DFT results

r2SCAN+D3(BJ) gives CFN in Pmmn, orthorhombic a volume of 17 Å³ per atom.